We ran HISS on a substitutional Cd impurity at the Ti site (next to 9 Pd and 5 Ti) in tetragonal Ti3Pd5 [P4/mmm] (16.7% Cd) and found that its density of states within about 0.4 eV of the Fermi level is 0.420 states/eV per atom.
When Zn substituting for Al in C11b Cr2Al [I4/mmm] (1 in 9) is calculated with vdW-DF3-opt2, the density of states within about 0.4 eV of the Fermi level is 0.784 states/eV per atom.